First-principles data

When CaMgCd2Cl8 in P2/m (1 + 1 superlattice) is calculated with PBE+D3(BJ) (remark: doubtful), the m_h* (harmonic average over directions) is 1.576 m_0.